Calculated properties

cleavage of the Sn–O bond by H2O2 (O–O bond retained) in water for the Sn(OH)2F-OSn(OH)3 cluster model of SnO2, 3 further explicit waters, etchant at 1 mol/L, a path on which the metal first binds the new group | ωB97M-V/SMD//B3LYP-D4 (remark: this method missed its lab check; includes the metal's uptake of water; the metal may hold too few waters; forms with a further bridge, which can be much lower, were left out) | reactant complex (RC) electronic energy relative to infinitely separated reactants -174.4 kJ/mol | ΔE‡_el (separated reactants → TS1, Sn-O bond formation) -158.0 kJ/mol | Eel(INT1, bond intact, new non-water group on the metal) − Eel(separated reactants) -177.6 kJ/mol | electronic energy change from the isolated reactants to transition state 2 (hydrogen transfer) -146.2 kJ/mol | relative electronic energy of intermediate 2 with the bond uncleaved and a new ligand other than water at the metal center (separated reactants = 0) -179.4 kJ/mol | electronic energy change from the separated reactants to the third transition state, in which the Sn–O bond is cleaved and H is transferred -129.2 kJ/mol
TaN (space group P-6m2), free-standing 1.3 nm thick (0001) film, 9 atomic layers, both faces Ta-terminated, with 6.7 F atoms/nm² adsorbed in an ordered layer on the top face, 300 K, current along [1-100] | PBEsol + non-self-consistent spin-orbit coupling on rescaled r2SCAN geometries (remark: not checked against measurements; a slightly lower magnetic state may exist) | Sharvin conductance per unit width with EF shifted by -0.2 eV 5.89 G₀/nm | Sharvin conductance per unit width with EF shifted by -0.1 eV 5.33 G₀/nm | Sharvin conductance per unit width with EF shifted by +0.1 eV 4.33 G₀/nm | Sharvin conductance per unit width with EF shifted by +0.2 eV 3.69 G₀/nm
MoI4 adsorbate on tetragonal MoSi2(112) (Si termination) precovered with CH3 at 6.5 nm⁻², 1.24 nm² cell | rev-vdW-DF2 (remark: the surface itself rearranges; the layer has a lower arrangement that the search missed; may include a further rebuilding of the surface) | Bader net charge Q_ads -0.12 e | adsorption-induced work function shift Δφ 0.55 eV | upper end of the adsorbate's harmonic vibrational spectrum 252 1/cm
amorphous In-Ga oxide (In:Ga = 1:1), O atom (bonded to 1 In and 2 Ga; 3.70 Å from the defect) at an O vacancy (charge 0; the missing O was bonded to 3 In and 1 Ga; nearest metals In at 1.7 Å, Ga at 1.8 Å, In at 2.2 Å, In at 2.6 Å and Ga at 3.0 Å) | LAK on r2SCAN geometries (remark: such values missed their lab check; a learned potential made the glass) | C_Q(¹⁷O) 3.32 MHz
F-terminated α-Al2O3(0001) (15.3 F/nm²), ligand transfer F* + AlCl(CH3)2 → CH3* + AlFCl(CH3), which hands CH3 to a top Al atom (originally bonded to 3 O and 3 F; already with 1 CH3 in place of as many F), 1.37 nm² cell | r2SCAN+rVV10 (remark: this method missed its lab check on barriers; a lower path may exist; a surface atom is also pulled from its site; other bonds change too) | reaction barrier with respect to the adsorbed reactant 1.80 eV | energy of the transition state relative to the isolated reactants 1.34 eV | backward barrier from the adsorbed product state 0.88 eV
F_O defect in a-In-Ga-Zn-O with a cation ratio of In:Ga:Zn = 1:4:1, mean over sites | DD-PBE0 (remark: a learned potential made the glass; not checked against measurements; some of the neutral vacancies are shallow in r2SCAN, and may ionise in a larger cell) | Fermi level, counted upwards from the conduction band minimum, at which the ion takes two electrons and parts into a neutral O vacancy and a distant ion (charge +1) -0.16 eV
amorphous 4:1:1 indium-gallium-zinc oxide, O atom (bonded to 2 In and 1 Ga at 1.79 to 2.22 Å), defect-free, quenched sample 5 | r2SCAN with semicore states (remark: such values missed their lab check; a learned potential made the glass; the sign means little, as η is near 1) | C_Q(¹⁷O) -3.69 MHz
wurtzite GaN (space group P63mc), Cd on Ga's site next to interstitial Be, charge +1, C1 but nearly Cs symmetry | r2SCAN | shortest Be–N bond length at the defect 1.602 Å | total spin moment m_spin 0 Bohr magnetons
TiB2 (space group P6/mmm, #191), Hf impurity, rich limits set by the pure elements or spontaneous vacancies, ignoring other compounds | optB86b-vdW on r2SCAN geometries (remark: the same calculation in r2SCAN missed its lab check; may not be converged with the cell's size; this route is in doubt) | equilibrium Ea for Ti-vacancy-assisted diffusion from the ground-state site, Ti-rich 11.72 eV | equilibrium activation energy Q for diffusion via Ti vacancies in the B-rich limit, measured from its lowest-energy site 8.43 eV
InGaZnO4 (amorphous, low density, 5.53 g/cm³), O atom (neighbours Ga at 1.81 Å (which has 4 O), Zn at 2.11 Å (4 O), In at 2.24 Å (4 O), In at 2.49 Å (5 O); 2.14 Å from the defect) at an O vacancy (charge +2; the missing O was bonded to 2 In and 1 Ga; nearest metals In at 2.2 Å, Ga at 2.3 Å, In at 2.4 Å, In at 3.3 Å and Ga at 3.6 Å), 1 eV broadening, energy scale calibrated to ZnO's measured peak | r2SCAN with half a core hole (remark: not checked against measurements; a learned potential made the glass) | O K-edge absorption cross section at the 1st of 4 peaks 1.18 Mb | O K-edge XANES peak height (absolute cross section, 2nd of 4 peaks) 0.99 Mb | maximum cross-section of the 3rd of 4 peaks in the O K-edge absorption spectrum 0.48 Mb | oxygen K-edge X-ray absorption cross section at peak 4 of 4 0.47 Mb
amorphous oxide of In and Zn in the atomic ratio 1:1, O atom (neighbours Zn at 1.84 Å (which has 4 O), Zn at 1.86 Å (4 O), In at 2.05 Å (5 O); 3.91 Å from the defect) at interstitial H (charge -1; as H on metal; nearest metals Zn at 1.6 Å, In at 2.0 Å, Zn at 2.4 Å, Zn at 2.7 Å and Zn at 3.1 Å) | HSE06 on r2SCAN geometries (remark: such values missed their lab check; a learned potential made the glass; usually not the lowest form at this charge; includes a lasting rearrangement of the glass) | C_Q(¹⁷O) 4.83 MHz | quadrupole asymmetry parameter η 0.57
gaseous CBrI3, name: bromotriiodomethane | G0W0@ωB97X-D3(BJ)//ωB97X-D3(BJ) (remark: not checked against measurements) | binding energy of occupied level 9 counted down from the HOMO, degenerate levels counted once 21.7 eV | binding energy of occupied level 10 counted down from the HOMO, degenerate levels counted once 23.4 eV | binding energy of occupied level 11 counted down from the HOMO, degenerate levels counted once 26.2 eV
•N≡Si2Ga dangling bond with the N replaced by O, near the interface of Si3N4 on polar-face Al0.25Ga0.75N, 1.4 Å into the amorphous Si3N4 from interface 1, the metal face, (0001), of Al0.25Ga0.75N against Si3N4 | r2SCAN (remark: one site in one model; shallow levels aren't counted; the defect moves or rebonds away from this site; the carrier is trapped on other atoms nearby) | energetically favoured charge state with EF at the top of the Al0.25Ga0.75N valence band 1 e | thermodynamically stable charge state at EF = E_CBM in Al0.25Ga0.75N 0.00 e
decomposition of surface-bound N2O to surface-bound NO and N on Ru(0001) with 2.0 coadsorbed CH2CHCHCH2 per nm², 1.02 nm² cell | optB88-vdW//rev-vdW-DF2 (remark: not checked against measurements) | surface reaction energy ΔE, each adsorbate in its own cell -2.03 eV
bare NiSi(010), in the setting Pnma, whose b is the shortest axis, F atom (bonded to Ta, and to Si of the surface) of intact adsorbed TaF5, coverage 0.89 per nm² | r2SCAN+rVV10 (remark: the thin slab distorts; the surface is metastable, as it has a lower form; partly dissociated, with a bond stretched by over 18%; at best metastable, as a reacted form is lower) | F–Ta bond length 2.25 Å | F–Si bond length to the surface 1.71 Å | z − z(top heavy atom of the adsorbate-free surface) 1.5 Å
amorphous 2:3:1 indium-gallium-zinc oxide, Ga atom (bonded to 5 O; 3.81 Å from the defect) at an O vacancy holding one H (charge +1; as H on metal; the missing O was bonded to 1 In and 2 Ga; nearest metals Ga at 1.8 Å, In at 2.2 Å, Ga at 2.5 Å, Ga at 3.4 Å and Ga at 3.8 Å) | LAK on r2SCAN geometries (remark: such values missed their lab check; a learned potential made the glass) | C_Q (e²qQ/h) of ⁷¹Ga 22.9 MHz
gaseous GeF2(NH2)2, name: diaminodifluorogermane | binary-encounter-Bethe (BEB) theory on Hartree-Fock orbitals with an ωB97M-V threshold (remark: this method missed its lab check) | σ_max (total electron-impact ionization) 8.95 Å²
polar orthorhombic (Pca21) HfO2 with Be on 3.12% of the cation sites and compensating vacancies on 1.56% of the O sites, (111) film at 0% biaxial strain, one quasi-random Hf31BeO63 cell, uniform polarization reversal through the tetragonal structure | r2SCAN+rVV10 (remark: the tetragonal structure is distorted) | mean displacement of the anion sublattice relative to the cation sublattice 0.541 Å | average dynamical charge per anion along the switching path -1.95 e
monoclinic HfO2 (space group P21/c, #14), defect pair of N at the O position and Mg at the Hf position (N_O–Mg_Hf), charge 0, spin 1/2, on the O site with 3 Hf at a mean 2.08 Å, about C1 symmetry, nucleus: O with 1 N at 1.37 Å, 1 Mg at 2.16 Å and 1 Hf at 2.19 Å, 1.37 Å from the atom with the most spin | HSE06 | integrated p spin density inside the atomic PAW sphere 0.140 electrons
zinc-blende CdTe (space group F-43m), interstitial Ru, in the growth that favours it most, with chemical potentials relative to the elements of 0 eV for Ru | r2SCAN+rVV10 with HSE06 band edges (remark: a lower state may be missing; not checked against measurements) | formation energy (charge +3, Fermi level at VBM) 2.32 eV | formation energy (charge +2, Fermi level at VBM) 2.06 eV | formation energy (charge +1, Fermi level at VBM) 2.37 eV | formation energy (charge 0, Fermi level at VBM) 3.48 eV | formation energy (charge -1, Fermi level at VBM) 5.24 eV | formation energy (charge -2, Fermi level at VBM) 7.43 eV
amorphous oxide of In and Ga in the atomic ratio 2:1, O atom (neighbours In at 2.08 Å (which has 6 O), In at 2.12 Å (6 O), In at 2.19 Å (6 O)), defect-free, quenched sample 8, 1 eV broadening, energy scale calibrated to ZnO's measured peak | r2SCAN with a full core hole (remark: such values missed their lab check; a learned potential made the glass) | O K-edge onset energy (σ = 0.25 Mb) 531.22 eV | E_centroid (O K-edge XAS, 528–548 eV) 538.40 eV | energy of the 1st of 3 peaks in the oxygen K-edge X-ray absorption spectrum 532.7 eV | O K-edge NEXAFS peak energy (2nd peak out of 3) 539.1 eV | hν at O K-edge XAS peak 3 of 3 547.5 eV
OH⁻/N(CH3)4⁺ etching of the Si-H bond of the SiH2(GeH3)-H cluster (model for SiGe) in water, 3 further explicit waters, etchant at 1 mol/L, its parts already together, associative path | LC-ωPBE-D3(BJ)/SMD//B3LYP-D4 (remark: this method missed its lab check) | ΔG‡(25 °C, largest rise from reactants or any earlier minimum) 76.9 kJ/mol | log10 of the Eyring rate constant per bond (s⁻¹) at 25 °C and 1 M preassociated etchant -0.7
thermal atomic layer deposition of CoSi on the Co/Si-terminated CoSi(100) surface using Co(iPr-DAD)2 followed by SiH3Cl, doses: 10 Pa for 2 s then 100 Pa for 10 s, with 5 s purges, iPr-dad: 1,4-diisopropyl-1,4-diazabutadiene | a mean-field microkinetic model on rev-vdW-DF2 (worse than guessing on published processes) (remark: this model missed its lab check; the model has no sink for the precursor's carbon, so any that stays limits growth; no growth of CoSi, with solid SiC favoured; that may be false, as this functional puts deposition too far uphill) | net Si loading per cycle at T = 300 °C 0.0060 atoms/nm²
otherwise clean GaP(001)-2×4 with mixed dimers, reaction AsH2C(CH3)3(g) + Cl* → AsHC(CH3)3* + HCl(g) (exchange with a surface group; the molecule's H atom bonds to the surface group's Cl atom, and the rest of the molecule stays on the surface) at a surface Ga atom, a neighbouring P bears H, 2.36 nm² cell | HSE06-D3(BJ)//r2SCAN+rVV10 (remark: its k-points omit Γ, so the gap may be too wide) | calculated thin-slab band gap including surface states before the reaction 1.93 eV | highest occupied orbital energy E_HOMO of the unreacted slab (vacuum level at zero) -5.40 eV | E_LUMO of the slab vs. vacuum (before the step) -3.47 eV | calculated thin-slab band gap including surface states at the transition state 1.83 eV | calculated post-reaction bandgap of the thin slab with surface states included and any volatile product desorbed 1.82 eV | E_HOMO (slab, vs. vacuum, after reaction, any gas product removed) -4.96 eV